DFT (PBEsol) run on KMg₄SbBi₂ in P4/mmm, tetragonal, +1.6% uniaxial strain along [001] finished: total energy per atom referenced to zero strain = 0.816 meV atom⁻¹, uniaxial normal stress (compression negative) = 0.522 GPa